Calculated properties

Crystal, Space group, Case, Functional, Remark, Result
monoclinic zirconium dioxide, -, "Se_O defect, charge -1, spin 1/2, on the O site with 3 Zr at a mean 2.09 Å, about C1 symmetry, nucleus: Zr with 7 O at 2.04 to 2.34 Å and 1 Se at 3.42 Å, 4.03 Å from the atom with the most spin", DD-PBE0 on HSE06 geometries, "hardly checked against measurements for such a metal; the orbital term is left out, and may be large; the isotropic part lacks core polarization", Zr-91 spin-dipolar hyperfine constant A_dip (A∥ = A_iso + 2A_dip) 0.91 MHz
a single Sb adatom on bare MgO(100), -, unreacted with the surface, PBEsol, the same calculation in r2SCAN+rVV10 missed its lab check, binding energy relative to the free atom (positive = bound) 0.76 eV
"α-In2Se3-type GaInSSe2 monolayer, atomic planes Se/Ga/S/In/Se from bottom to top", -, "the polar form is the one with its fourfold metal below, in the reversed form with its fourfold metal above, on the polar form's lattice", r2SCAN+rVV10, not checked against measurements, "energy relative to the polar phase 598.90 meV per 5-atom cell; step in the planar-averaged electrostatic potential, upper vacuum minus lower 1.229 V"
"Pt(CH3)2(cod) + GeH4 → PtH(GeH3)(CH3)2(cod) (gas phase, oxidative addition)", -, "cod: 1,5-cyclooctadiene", transition-state theory with Eckart tunneling on PBE0-D3(BJ)//ωB97X-D3(BJ), the same calculation in ωB97M-V missed its lab check on rates; may be far slower at low pressure, base-10 logarithm of the limiting high-pressure rate constant k∞ in cm³ molecule⁻¹ s⁻¹ at 100 °C -22.6; base-10 logarithm of the limiting high-pressure rate constant k∞ in cm³ molecule⁻¹ s⁻¹ at 200 °C -20.8; base-10 logarithm of the limiting high-pressure rate constant k∞ in cm³ molecule⁻¹ s⁻¹ at 300 °C -19.7; base-10 logarithm of the limiting high-pressure rate constant k∞ in cm³ molecule⁻¹ s⁻¹ at 400 °C -18.8
gallium vacancy near the heterointerface of pseudomorphic Al0.25Ga0.75N grown on GaN(0001), -, "1.6 Å into the Al0.25Ga0.75N from interface 1, the Ga face, (0001), of GaN against Al0.25Ga0.75N, at a site bonded to 4 N", r²SCAN, one site in one model; the same calculation in HSE06 missed its lab check, "spacing of the (q/q−1) and (q+1/q) charge transition levels, U_eff = ε(q/q−1) − ε(q+1/q), at q = -1 0.36 eV; spacing of the (q/q−1) and (q+1/q) charge transition levels, U_eff = ε(q/q−1) − ε(q+1/q), at q = -2 0.46 eV"
amorphous In-Ga-O with In:Ga = 1:5, -, "Ga atom (bonded to 5 O; 3.27 Å from the defect) at interstitial H (charge -1; as H on metal; nearest metals Ga at 1.6 Å, In at 2.3 Å, Ga at 3.0 Å, In at 3.1 Å and Ga at 3.2 Å)", r²SCAN, "such values missed their lab check; a learned potential made the glass; usually not the lowest form at this charge; the sign means little, as η is near 1", ⁷¹Ga quadrupolar coupling constant C_Q 10.3 MHz; asymmetry ηQ of the quadrupole coupling tensor 0.93
"NiSi2(111)/TiN(111) coincidence interface with Si and Ti terminations respectively, Mn on a Si site", -, "substituting on the most open Si site, one solute atom per 0.88 nm², matched at 7:12 surface cells, rotated by 10.9°, TiN strained by -2.8% and -2.8%", r²SCAN, "not checked against measurements; an idealized interface, with no sites tried inside the TiN", "solute binding energy relative to a substitutional site in bulk NiSi2, negative if bound 1.98 eV"
amorphous indium gallium zinc oxide with an atomic ratio of In:Ga:Zn = 2:1:3, -, "O atom (bonded to 2 In, 1 Ga and 1 Zn; 2.71 Å from the defect) at an O vacancy holding one H (charge -1; as H on metal; the missing O was bonded to 2 In and 2 Zn; nearest metals Zn at 1.8 Å, Zn at 1.9 Å, In at 2.4 Å, In at 3.1 Å and Zn at 3.5 Å)", r²SCAN, "such values missed their lab check; a learned potential made the glass; the structure isn't a minimum in HSE06; it may ionize in a larger cell; metals trap two of the electrons, and in HSE06 such forms are almost never as stable as charge +1", oxygen-17 quadrupolar coupling C_Q -2.48 MHz; asymmetry ηQ of the quadrupole coupling tensor 0.50
iridium monosilicide, Pnma, "Ni diffusion by exchange with a vacancy, on Ir's site, paired with a vacancy of Ir, axes b < a < c", PBEsol on r2SCAN geometries, the same calculation in r2SCAN missed its lab check; an upper bound, activation energy for diffusion with a frozen-in vacancy concentration 3.03 eV
monoclinic hafnia, -, "Ti_Hf-Ba_Hf associate, charge -1, spin 1/2, about C1 symmetry, nucleus: Ti with 6 O at 1.85 to 2.18 Å, part of the defect, 2.97 Å from the atom with the most spin", HSE06, transition-metal guests' couplings missed their lab check; this charge is never the stable one, isotropic part of the ⁴⁷Ti hyperfine tensor 2.53 MHz; ⁴⁷Ti anisotropic hyperfine coupling b (A∥ = a + 2b) 0.26 MHz
F-43m SiGe with [Mn_Ge] = 1.5×10²¹ cm⁻³ (6.25% of Ge sites), -, "ordered alloy, periodic array of neutral dopants, at the undoped r2SCAN lattice, no spin-orbit coupling", HSE06 on r2SCAN geometries, "not checked against measurements; unreliable, as the coarse k-mesh may polarize the carriers falsely; its carriers are neither clearly free nor bound", difference in conduction band edge energy between spin channels (minority minus majority) -0.260 eV
2H-aluminum nitride, -, "Sc_Al-C_N associate, charge +3, C1 symmetry", HSE06 at r2SCAN's lattice, -, bond length r(C–N) in the defect centre 1.364 Å
amorphous Ga-Zn-O with Ga:Zn = 2:1, -, "Zn atom (bonded to 4 O; 3.35 Å from the defect) at an O vacancy (charge +2; the missing O was bonded to 2 Ga and 1 Zn; nearest metals Ga at 2.1 Å, Zn at 2.1 Å, Ga at 2.5 Å, Zn at 2.8 Å and Ga at 3.1 Å)", r²SCAN, such values missed their lab check; a learned potential made the glass; includes a lasting rearrangement of the glass, ⁶⁷Zn quadrupole coupling C_Q (eQV_zz/h) -20.8 MHz; asymmetry ηQ of the quadrupole coupling tensor 0.72
the gas-phase protolysis SiCl3CH3 + HCl → SiCl4 + CH4, -, -, transition-state theory with Eckart tunneling on PW6B95-D3(BJ)//ωB97X-D3(BJ), the same calculation in ωB97M-V missed its lab check on rates, base-10 logarithm of the limiting high-pressure rate constant k∞ in cm³ molecule⁻¹ s⁻¹ at 100 °C -42.7; base-10 logarithm of the limiting high-pressure rate constant k∞ in cm³ molecule⁻¹ s⁻¹ at 200 °C -36.5; base-10 logarithm of the limiting high-pressure rate constant k∞ in cm³ molecule⁻¹ s⁻¹ at 300 °C -32.5; base-10 logarithm of the limiting high-pressure rate constant k∞ in cm³ molecule⁻¹ s⁻¹ at 400 °C -29.6
wurtzite-structure ZnO containing 16.7 at.% sodium and 16.7 at.% boron relative to total cations, -, "stress-free, one quasi-random Zn32Na8B8O48 cell", LDA, not checked against measurements, "ε11^S (static, ⊥ c) 9.72; static dielectric constant along c at fixed strain 9.93"
amorphous Ga-Zn-O with Ga:Zn = 1:5, -, "Zn atom (bonded to 4 O; 3.53 Å from the defect) at an O vacancy (charge 0; the missing O was bonded to 1 Ga and 3 Zn; nearest metals Ga at 1.6 Å, Zn at 1.7 Å, Zn at 2.6 Å, Zn at 2.8 Å and Ga at 3.2 Å)", HSE06 on r2SCAN geometries, such values missed their lab check; a learned potential made the glass, ⁶⁷Zn quadrupole coupling C_Q (eQV_zz/h) 24.0 MHz